First-principles data

crystal, symmetry, system, functional, remark, result
Y3Au, Cmcm, 197Au Mössbauer effect, DFT-r2SCAN, -, Au Mössbauer ΔE_Q 3.60 mm/s; V_zz(Au) 33.6 ×10²¹ V/m²; EFG asymmetry parameter η at the Au site 0.24
MnFeGa, Pnma, -, r2SCAN+SOC, -, magnetocrystalline anisotropy constant 0.22 MJ/m³; magneto-crystalline anisotropy energy E_MCA 0.027 meV per magnetic atom; magnetocrystalline anisotropy field μ₀H_A 0.33 T; dimensionless magnetic hardness (κ) 0.31; theoretical maximum energy product 358 kJ/m³
Au3InSn3, R-3, 197Au Mössbauer effect, DFT-r2SCAN, -, Au Mössbauer ΔE_Q 1.23 mm/s; V_zz(Au) 10.8 ×10²¹ V/m²; EFG asymmetry parameter η at the Au site 0.65
Ba2Sr3Ag2, C2/m, -, DFT-r2SCAN, -, mean Ba Bader volume 44.1 Å^3; mean Sr Bader volume 37.4 Å^3; mean Ag Bader volume 55.0 Å^3
La2Rh3IrP4, P-4m2, 193Ir Mössbauer effect, DFT-r2SCAN, -, Ir Mössbauer ΔE_Q -2.78 mm/s; V_zz(Ir) -18.0 ×10²¹ V/m²; EFG asymmetry parameter η at the Ir site 0.00
BaPtIO6, P312, -, DFT-r2SCAN, -, basal-plane hole effective mass 18 mₑ; hole effective mass along the c axis 39 mₑ
LaAuAl5, P4/mmm, 197Au Mössbauer effect, DFT-r2SCAN, -, Au Mössbauer ΔE_Q 0.03 mm/s
Cu2MgIn2S5, Cm, -, GW (G₀W₀@r2SCAN), -, theoretical E_g (direct) 1.23 eV; theoretical band gap including spin-orbit coupling 1.23 eV; theoretical smallest direct gap including spin–orbit coupling (SOC) 1.23 eV
Zr3Pt, Cmcm, -, DFT-r2SCAN, -, V_zz(Pt) 37.2 ×10²¹ V/m²; EFG asymmetry parameter η at the Pt site 0.01
MgGeTeO6, P-31c, "Co on Mg's site, in equilibrium with the phases into which the crystal would decompose", r2SCAN with HSE06 band edges, -, defect formation enthalpy with the Fermi energy at midgap 0.65 eV
GaTiSbO6, P42nm, -, r2SCAN+SOC, -, thermoelectric power of the undoped crystal at 900 K -166 μV/K
SrIr4Si2, P4_2/mnm, -, DFT-r2SCAN, -, V_zz(Ir) -14.0 ×10²¹ V/m²; EFG asymmetry parameter η at the Ir site 0.00
V3RuIr2, P4/mmm, -, DFT-r2SCAN, -, magnitude of the Ir quadrupole coupling constant 193 MHz; highest NQR transition frequency for Ir 96.5 MHz
Sc4CoRh2In, R-3m, -, r2SCAN+SOC, -, magnetocrystalline anisotropy constant -0.13 MJ/m³; magneto-crystalline anisotropy energy E_MCA -0.12 meV per magnetic atom
LaSe2, P4/nmm, -, r2SCAN+SOC, "The undoped crystal's own electrons and holes change the coefficient by 10 μV/K or more up to 10²⁰ per cm³ at 300 K, up to 10²¹ at 600 K and up to 10²¹ at 900 K, and the second set's often at heavier doping and lower temperature too. Those values hang on the overlap, and on giving electrons and holes the same relaxation time. r2SCAN can close a real gap", intrinsic Seebeck coefficient along the a axis at room temperature 1 μV/K; intrinsic Seebeck coefficient along the a axis at 900 K 2 μV/K
Ag2Cr3SbS8, R-3m, -, r2SCAN+SOC, -, magnetocrystalline anisotropy constant -0.10 MJ/m³; magneto-crystalline anisotropy energy E_MCA -0.059 meV per magnetic atom
lutetium(III) oxide, R-3c, free holes, HSE06+SOC, -, Seebeck coefficient at 600 K and a carrier concentration of 1e+18 cm⁻³ 880 μV/K; Seebeck coefficient at 600 K and a carrier concentration of 1e+19 cm⁻³ 681 μV/K; Seebeck coefficient at 600 K and a carrier concentration of 1e+20 cm⁻³ 483 μV/K; Seebeck coefficient at 600 K and a carrier concentration of 1e+21 cm⁻³ 285 μV/K
BaVF4, Cmcm, -, r2SCAN+SOC, -, local orbital moment on V with [−0.41 1 0] as the spin quantisation axis -0.025 μB
Rh4Pt, Immm, -, DFT-r2SCAN, -, V_zz(Pt) -1.93 ×10²¹ V/m²; EFG asymmetry parameter η at the Pt site 0.03
RbPtP, P-6m2, -, r2SCAN+rVV10, -, luminous transmittance of a 10 nm thick film 54 %
MnCuAu2, I4/mmm, -, DFT-r2SCAN, -, EFG asymmetry parameter η at the Mn site 0.00
ScPtZn4, P6/mmm, -, DFT-r2SCAN, -, V_zz(Pt) -4.10 ×10²¹ V/m²; EFG asymmetry parameter η at the Pt site 0.00
Ca3MoO6, R-3, "neutral molybdenum-site vacancy (V_Mo), site 3a at 0 0 0, Mo-rich", DFT-r2SCAN, -, defect formation energy (no ionic relaxation) 18.29 eV
Rb3Hg2NiCl9, P-3m1, -, r2SCAN+U+rVV10, -, V_zz(Hg) -0.56 ×10²¹ V/m²; EFG asymmetry parameter η at the Hg site 0.50; magnitude of the Hg quadrupole coupling constant 5.27 MHz; highest NQR transition frequency for Hg 2.74 MHz; EFG asymmetry parameter η at the Ni site 0.88
ditin trioxide, R-3, "sulfur atom occupying an oxygen lattice site (S_O), in the growth that favours it most", r2SCAN+rVV10 with HSE06 band edges, -, "formation energy (charge +1, Fermi level at VBM) 0.26 eV"
Ba2Au, C2/m, -, r2SCAN+rVV10, -, "plasma frequency 1.69 eV; rms electron group velocity at E_F 2.58 ×10⁵ m/s; product of resistivity and mean free path 48.9 ×10⁻¹⁶ Ω m²; ω_p,min 1.38 eV; ħω_p (max) 1.85 eV; ρ_0λ along the best axis 42.4 ×10⁻¹⁶ Ω m²"
CsFeMo2O8, P-3, at 300 K, r2SCAN+U, -, "median phonon lifetime (heat-carrying modes, minimum-κ direction) 4.2 ps"
BiFeIrO6, P-31c, -, r2SCAN+U, -, V_zz(Ir) 15.7 ×10²¹ V/m²; EFG asymmetry parameter η at the Ir site 0.00; magnitude of the Ir quadrupole coupling constant 311 MHz; highest NQR transition frequency for Ir 155 MHz
monoclinic ZrO2, P21/c, Ca on Zr's site next to N on O's site, DFT-r2SCAN, Ca_Zr–N_O(+5) may not be converged, (5+/3+) transition level above the valence band -0.31 eV
InGaAs2(110) contacted by HfSi, -, -, r2SCAN with HSE06 band edges, this method failed a lab check: a barrier's change between two contacts on one III–V crystal; this method failed a lab check: a barrier's change between two nitrides or other such compounds on Si or Ge, Schottky barrier to the conduction band -0.17 eV; Schottky barrier to the valence band 0.69 eV
Zr3Rh2Au, P4/mmm, 197Au Mössbauer effect, DFT-r2SCAN, -, Au Mössbauer ΔE_Q -0.12 mm/s; V_zz(Au) -1.12 ×10²¹ V/m²; EFG asymmetry parameter η at the Au site 0.00
LaIr2O6, P-31m, -, DFT-r2SCAN, -, magnitude of the Ir quadrupole coupling constant 106 MHz; highest NQR transition frequency for Ir 52.8 MHz